Al7Ag4 (space group P1, triclinic), neutral Al_Ag (site 3 of 4), simulation box of 33 atoms by DFT (LDA) -> density of states within about 0.4 eV of the Fermi level 0.312 states/eV per atom
Al5Zn2Ta (space group C2/m, monoclinic), Ni_Zn, 25% Ni substitution by hybrid DFT (HSE06) -> density of states within about 0.4 eV of the Fermi level 0.264 states/eV per atom